Simulation summary

| Formula | Symmetry | Functional | Remark | Result | experimental value |
|---|---|---|---|---|---|
| hexagonal Sc6ZnAs2 | P-62m, no. 189 | r2SCAN | - | magnetic Curie temperature 726 K; spin-wave stiffness 627 meV Å²; exchange stiffness constant A_ex 8.5 pJ/m | - |
| EuMg2H6 | P4/mmm | r²SCAN+U | - | magnetic Curie temperature 24 K; mean-field ordering temperature 50 K; Θ_CW 50 K; bandwidth of spin-wave excitations 5.8 meV | - |
| trigonal AgPdIrO6 | P-31c, no. 163 | r2SCAN | - | magnetic Curie temperature 38 K; mean-field ordering temperature 59 K; Θ_CW 59 K | - |
| monoclinic Ca2MgIr2 | C2/c, no. 15 | r2SCAN | - | magnetic Curie temperature 62 K; spin-wave stiffness 777 meV Å²; exchange stiffness constant A_ex 1.4 pJ/m | - |
| trigonal BaMnRuO6 | P312, no. 149 | r2SCAN | - | magnetic Curie temperature 106 K; mean-field ordering temperature 265 K; Θ_CW -158 K; bandwidth of spin-wave excitations 73 meV | - |
| tetragonal V2CrMn3 | P4/mmm, no. 123 | r2SCAN | may be wrong, to judge by measurements | magnetic Curie temperature 2950 K; mean-field ordering temperature 3820 K; Θ_CW -5840 K; bandwidth of spin-wave excitations 884 meV; spin-wave stiffness 14000 meV Å²; exchange stiffness constant A_ex 71 pJ/m | - |
| tetragonal BaNiRuAs2 | I-4m2, no. 119 | r2SCAN | - | magnetic Curie temperature 73 K; mean-field ordering temperature 93 K; Θ_CW 93 K; spin-wave stiffness 391 meV Å²; exchange stiffness constant A_ex 0.80 pJ/m | - |
| Ra3EuTa2O9 | P-3m1 | r²SCAN+U | - | magnetic Curie temperature 0.29 K; mean-field ordering temperature 0.36 K; Θ_CW 0.36 K; bandwidth of spin-wave excitations 0.044 meV | - |
| Eu2SiO4 | P21/c | r²SCAN+U | - | magnetic Curie temperature 19 K; mean-field ordering temperature 25 K; Θ_CW 25 K; bandwidth of spin-wave excitations 2.9 meV; spin-wave stiffness 4.8 meV Å²; exchange stiffness constant A_ex 0.28 pJ/m | Curie temperature 5.4 K (monoclinic); Eu2SiO4 (orthorhombic, Pnma): Curie-Weiss temperature 7 K (powder) |
| rhombohedral NiIr2Pd | R-3m, no. 166 | r2SCAN | - | magnetic Curie temperature 110 K; mean-field ordering temperature 151 K; Θ_CW 151 K; bandwidth of spin-wave excitations 275 meV | - |
| A15 Ta3Au | - | r2SCAN | - | magnetic Curie temperature 18 K | - |
| Ba2ThIrO6 | Fm-3m | r2SCAN | - | magnetic Curie temperature 213 K; spin-wave stiffness 616 meV Å²; exchange stiffness constant A_ex 1.6 pJ/m | - |
| orthorhombic La5Sn2Ge | Pbam, no. 55 | r2SCAN | - | magnetic Curie temperature 305 K; mean-field ordering temperature 424 K; Θ_CW 424 K; bandwidth of spin-wave excitations 403 meV; spin-wave stiffness 823 meV Å²; exchange stiffness constant A_ex 3.4 pJ/m | - |
| CrSbS3 | Pnma | r²SCAN+rVV10 | - | magnetic Curie temperature 73 K; spin-wave stiffness 24 meV Å²; exchange stiffness constant A_ex 0.28 pJ/m | - |
| Ca2ZnFeO6 | R-3 | r2SCAN | - | magnetic Curie temperature 27 K; mean-field ordering temperature 28 K; Θ_CW 28 K; bandwidth of spin-wave excitations 5.3 meV | - |
| tetragonal Tl2MnBr5 | P4/mmm, no. 123 | r2SCAN | - | magnetic Curie temperature 244 K; mean-field ordering temperature 421 K; Θ_CW 421 K; spin-wave stiffness 208 meV Å²; exchange stiffness constant A_ex 1.3 pJ/m | - |
| cubic EuRuCdH6 | F-43m, no. 216 | r²SCAN+U | - | magnetic Curie temperature 11 K; mean-field ordering temperature 14 K; Θ_CW 14 K; bandwidth of spin-wave excitations 1.5 meV; spin-wave stiffness 4.4 meV Å² | - |
| Rb4RhTeCl12 | P4/mmm | r2SCAN | - | magnetic Curie temperature 24 K; spin-wave stiffness 152 meV Å²; exchange stiffness constant A_ex 0.10 pJ/m | - |
| rhombohedral Pb2EuI6 | R-3m, no. 166 | r²SCAN+U | - | magnetic Curie temperature 3.0 K; mean-field ordering temperature 6.5 K; Θ_CW 6.5 K; bandwidth of spin-wave excitations 0.72 meV | - |
| trigonal Ac3CuMn2O9 | P-3m1, no. 164 | r2SCAN | - | magnetic Curie temperature 97 K; mean-field ordering temperature 110 K; Θ_CW 110 K; bandwidth of spin-wave excitations 33 meV | - |
| ScNi2B2 | I4/mmm | r2SCAN | - | magnetic Curie temperature 36 K; mean-field ordering temperature 44 K; Θ_CW 44 K; spin-wave stiffness 231 meV Å²; exchange stiffness constant A_ex 0.66 pJ/m | - |
| Ti4Mn3Co | Pmmm | r2SCAN | - | magnetic Curie temperature 918 K; mean-field ordering temperature 1170 K; Θ_CW 1090 K; bandwidth of spin-wave excitations 684 meV; spin-wave stiffness 1720 meV Å²; exchange stiffness constant A_ex 20 pJ/m | - |
| V3MoRu2 | P4/mmm | r2SCAN | - | magnetic Curie temperature 151 K | - |
| Zr4Fe2In5 | P2/m | r2SCAN | - | magnetic Curie temperature 249 K; mean-field ordering temperature 611 K; Θ_CW 611 K; bandwidth of spin-wave excitations 705 meV; spin-wave stiffness 649 meV Å²; exchange stiffness constant A_ex 2.1 pJ/m | - |